Task: estimate the RPBE on r2SCAN geometries result for V migration by the interstitial mechanism in TaN [P-62m] (remark: not checked against measurements; may not be converged with the cell's size).
Answer: solution energy at the highest saddle point, relative to bulk V 8.67 eV

Task: estimate the DFT-HSE06 result for O on C's site near the interface of SiO2 on the polar faces of 4H-SiC (6.2 Å into the 4H-SiC from interface 2, the C face, (000-1), of 4H-SiC against SiO2, at a site bonded to 4 Si) (remark: one site in one model).
Answer: spin-only total magnetic moment of the supercell, charge state 0 0.00 μB, shortest bond length of the O atom, to Si, charge state 0 1.662 Å and IAO charge of the O atom, charge state 0 -0.89 e

Task: estimate the r2SCAN on r2SCAN+rVV10 geometries result for a W atom (in C6O5W; bonded to 6 C, and to Ga of the surface) of reacted W(CO)6 (split into C6O5W (on Ga and N) and O (on Ga)) on clean GaN(10-10) surface (surface coverage 1.01 nm⁻²) (remark: other products may be lower).
Answer: initial-state Bader charge of W (no core hole) 1.56 e, atoms-in-molecules (AIM) charge on W with the core vacancy present and its charge counted 1.25 e and adsorbate Bader electron gain in the core-hole state (overstates charge transfer) 0.41

Q: What does ωB97X-D3(BJ) give for the transition state of the gas-phase protolysis Hf(N(CH3)2)3Cp + HI → Hf(N(CH3)2)3I + CpH (singlet path)?
A: The d(H–C) of the forming bond is 1.13 Å and the Mayer bond order between the bond-forming H and C atoms is 0.78.

Task: estimate the RPBE on r2SCAN geometries result for migration of the palladium interstitial in cubic nickel disilicide [Fm-3m, no. 225] (remark: not checked against measurements).
Answer: 3D migration barrier 1.40 eV and solution energy at the highest saddle point, relative to bulk Pd 2.76 eV

Q: What does HSE06 on r2SCAN geometries give for an O atom (bonded to 1 In and 2 Zn; 3.55 Å from the defect) at interstitial H (charge -1; as H on metal; nearest metals Ga at 1.6 Å, In at 2.1 Å, In at 2.9 Å, Zn at 3.4 Å and Ga at 3.7 Å) in a-In–Ga–Zn–O with cation ratio In:Ga:Zn = 2:1:3 (remark: such values missed their lab check; a learned potential made the glass; usually not the lowest form at this charge; includes a lasting rearrangement of the glass)?
A: The ¹⁷O C_Q is 3.89 MHz.

Task: estimate the r2SCAN+rVV10 result for the reaction Si-N + HCl → Si-Cl + H-N of one molecule with one Si-N bond in amorphous Si4O5N2 (at one 1.71 Å bond picked as typical, with the attacked Si bonded to 1 O and 3 N, and the leaving N to 3 Si at angles of 113° and 119° to the bond, with the molecule beside it, before it reacts) (remark: a learned potential made the glass).
Answer: net atomic charge on the attacked Si (Bader) 3.13 e, QTAIM charge of the leaving N atom -2.32 e, partial charge (Bader) on the molecule's Cl -0.45 e and net Bader charge on the transferring H 0.42 e

Q: What does DFT-r2SCAN give for the recoil ejection of H2O from the surface of reconstructed OH-terminated amorphous InGaZnO₄ after addition of HCl at 5.2 per nm² (H₂O kicked as a whole along the outward surface normal, no covalent bonds to the surface, O 1.08 Å below the highest atom, 1.16 nm² cell, 0 K) (remark: a learned potential made the glass)?
A: The mean O-H bond length within the group before the kick is 0.97 Å, the O-H distance at its nearest contact with the surface (before the kick) is 1.44 Å, the Σq_Bader of the group before the kick is 0.03 e and the Bader effective charge of the struck oxygen atom before momentum transfer is -1.36 e.

Q: What does r2SCAN-D4//ωB97X-D3(BJ) give for the gas-phase formation of ZrI₄ and HCl from ZrClI₃ and HI by protonolysis (remark: the same calculation in ωB97M-V missed its lab check on activation energies)?
A: The enthalpy of the singlet transition state relative to the separated reactants at 298 K is 24.7 kJ mol⁻¹.

Q: What does ωB97M-V//ωB97X-D3(BJ) give for the gas-phase oxidative addition TaHCp2 + H2O → TaH2Cp2(OH) (remark: this method missed its lab check on activation energies; strong spin-orbit coupling is left out)?
A: The enthalpy of the singlet transition state relative to the separated reactants at 298 K is 12.9 kJ mol⁻¹.

Q: What does harmonic transition-state theory on optB88-vdW//rev-vdW-DF2 give for I transfer from adsorbed SiI₃N(CH₃)₂ to the Mo/Si-terminated tetragonal MoSi₂(110) surface to give SiI₂N(CH₃)₂* and I* (remark: the same calculation in rev-vdW-DF2 missed its lab check on barriers; only an estimate, as no saddle converged; further bonds break past the saddle)?
A: The log10 k_f(200 °C) in s⁻¹ is 11.0, the log10 k_f(300 °C) in s⁻¹ is 11.2, the log10 k_f(400 °C) in s⁻¹ is 11.3 and the reactive sticking coefficient at 300 °C (log10) is 0.0.

Task: estimate the harmonic transition-state theory on rev-vdW-DF2 result for dissociation of adsorbed SiHCl₃ into SiHCl₂* and Cl* on Si-terminated TaSi₂(10-12) bearing 3.9 N(CH₃)₂ per nm² (surface cell area 1.53 nm²) (remark: this method missed its lab check on clean surfaces' barriers; the barrier may be too low, as DFT didn't follow the whole path).
Answer: log10 k_f(200 °C) in s⁻¹ 1.4, log10 k_f(300 °C) in s⁻¹ 3.5, log10 k_f(400 °C) in s⁻¹ 4.9 and log10 of the reactive sticking coefficient at 300 °C, neglecting site blocking by the layer -9.9

Task: estimate the r2SCAN-D4//ωB97X-D3(BJ) result for the gas-phase reaction Al(CH₃CH(CH₃)O)(CH₃)₂ + NH₂ → Al(CH₃CH(CH₂)O)(CH₃)₂ + NH₃, an abstraction (remark: the same calculation in ωB97M-V missed its lab check on activation energies; the saddle lies below the separated products).
Answer: activation enthalpy at 298 K relative to the separated reactants on the doublet surface -80.7 kJ mol⁻¹

Task: estimate the RPBE//r2SCAN+rVV10 result for the ligand transfer F* + CCl4 → Cl* + CFCl3, which hands Cl to a top Zn atom (originally bonded to 4 F and 1 O) on fluorinated (10-10)-oriented wurtzite ZnO, fluorine areal density 11.9×10¹⁴ cm⁻² (1.34 nm² surface cell) (remark: r2SCAN+rVV10 missed its lab check on barriers; a higher saddle may lie on the way; the surface is metastable, as it has a lower form).
Answer: E_TS − E_products(ads) 0.62 eV

Task: estimate the DFT-r2SCAN result for V_O defect in the interface region of Al₂O₃ on Al₀.₂₅Ga₀.₇₅N(0001) (3.1 Å from the Ga-face Al₀.₂₅Ga₀.₇₅N (0001) interface (interface 1) into the amorphous Al₂O₃, bonded to 3 Al) (remark: one site in one model; a metastable level in HSE06; the same calculation in HSE06 missed its lab check).
Answer: (+1/0) charge transition level above the VBM of Al₀.₂₅Ga₀.₇₅N 2.13 eV

Task: estimate the r2SCAN with semicore states result for an O atom (bonded to 3 In and 1 Zn at 2.10 to 2.24 Å) in amorphous In-Zn oxide (In:Zn = 1:1) (defect-free, quenched sample 6) (remark: such values missed their lab check; a learned potential made the glass).
Answer: ¹⁷O C_Q 2.66 MHz

Task: estimate the HSE06 ΔSCF on r2SCAN geometries result for an O atom (neighbours Ga at 1.90 Å (which has 4 O), Ga at 1.97 Å (3 O), In at 2.13 Å (5 O), In at 2.24 Å (4 O); 3.14 Å from the defect) at an O vacancy holding one H (charge -1; as H on metal; the missing O was bonded to 1 In and 2 Ga; nearest metals Ga at 2.0 Å, Ga at 2.2 Å, In at 2.3 Å, In at 2.8 Å and In at 3.5 Å) in amorphous indium-gallium oxide (1:1 In:Ga) (remark: not checked against measurements; a learned potential made the glass; metals trap two of the electrons, and in HSE06 such forms are almost never as stable as charge +1; includes a lasting rearrangement of the glass; without the cell's charged background, about 0.2 eV higher per unit of positive charge).
Answer: ΔE_B(O 1s) with respect to the pristine-film O average 0.89 eV

Task: estimate the ωB97M-V/C-PCM//B3LYP-D4 result for the aqueous WO₂(OH)-OWO₂OH + HF reaction (W–O cleavage, WO₃ cluster model) (without additional explicit water molecules, etchant 1 mol L⁻¹, route in which the metal binds the incoming group first) (remark: this method missed its lab check; the metal has fewer neighbors than in many solids, so may react far more easily than its film; the metal may hold too few waters; ωB97M-V's barriers on metals are below measured ones; forms with a further bridge, which can be much lower, were left out).
Answer: Gibbs free energy of activation ΔG‡ at 25 °C for the greatest climb from the reactants or any previously reached minimum 51.2 kJ mol⁻¹ and common logarithm of the transition-state theory (TST) rate per bond per second in 1 molar etchant at 25 °C 3.8

Q: What does r2SCAN + one-dimensional multiphonon theory with HSE06 coupling give for a copper atom occupying a magnesium lattice site in rock-salt magnesium oxide (total magnetization (μB): 1 for q = 0, 0 for q = -1) (remark: such values missed their lab check badly, and real capture can be far faster)?
A: The σ_n(T = 300 K) for direct multiphonon capture of an electron at a defect of charge 0 is 5.5e-18 cm².

Task: estimate the LAK on r2SCAN geometries result for an O atom (bonded to 3 Ga; 2.84 Å from the defect) at interstitial H (charge -1; as H on metal; nearest metals Ga at 1.7 Å, Ga at 1.8 Å, Ga at 2.6 Å, Ga at 2.9 Å and Ga at 3.2 Å) in am-Ga₂O₃ (remark: such values missed their lab check; a learned potential made the glass; usually not the lowest form at this charge).
Answer: ¹⁷O C_Q 4.93 MHz

Q: What does r2SCAN+rVV10 give for the ligand transfer F* + TiCl4 → Cl* + TiFCl3, which hands Cl to a top Ga atom (originally bonded to 5 F) on GaF3(01-12) at its fivefold site (2.01 nm² cell) (remark: this method missed its lab check on barriers; a more strongly bound state lies off this path; no saddle was found; the ligand ends on another atom)?
A: The largest cumulative energy rise from any state to a later one on the reaction and desorption pathway is 1.25 eV.

Q: What does r2SCAN+rVV10 give for a gain peak (mostly the scissor of NH2 bonded to N) in the infrared difference spectrum (after less before, reacting groups only, field normal to the surface, 20 cm-1 line width) of the step O-MoCl4* + N2H4 → O-MoCl3(NHNH2)* + HCl (earlier: MoCl5 binds at O-H and loses Cl as HCl) on low-cristobalite SiO₂(101) (single-silanol coverage: 4.9 nm⁻²) (cell area 1.6 nm²) (remark: such values missed their lab check in r2SCAN+rVV10; the product may have lower forms)?
A: The harmonic wavenumber is 1649 cm⁻¹.

Q: What does DFT-PBEsol give for the band of the O-H stretch of hydrogen-bonded OH bonded to two Hf (the lower in wavenumber of 2 such; one mode per cell) at the reacting site before the step O-H* + O-MoO2Cl* → (O)2MoO2* + HCl (earlier: MoO2Cl2 binds at O-H and loses Cl as HCl) on hydroxylated (-111) face of monoclinic-phase HfO₂ with singly coordinated OH at 2.3 nm⁻² and bridging OH at 2.3 nm⁻² (cell area 1.3 nm²) (remark: other bonds also changed, which the equation doesn't show)?
A: The bond length averaged over the stretching bonds is 1.022 Å.

Task: estimate the DFT-r2SCAN result for a-In–Ga–Zn–O with cation ratio In:Ga:Zn = 2:1:2 (pristine) (remark: such values missed their lab check; a learned potential made the glass).
Answer: site-averaged absolute NQCC (C_Q) of O-17, mean across 7 quenched structures 3.24 MHz, average absolute oxygen-17 quadrupole coupling constant C_Q (smallest of 7 quenched samples) 3.04 MHz, average magnitude of the ¹⁷O quadrupole coupling constant C_Q, highest of 7 melt-quenched structures 3.42 MHz, 1σ spread of the average magnitude of the ¹⁷O nuclear quadrupole coupling constant (C_Q) over 7 quenched structures 0.15 MHz, average absolute ⁶⁷Zn quadrupole coupling constant C_Q over 7 quenched models 20.7 MHz and mean size of the quadrupole coupling C_Q of ⁶⁷Zn, lowest of 7 quenched samples 18.7 MHz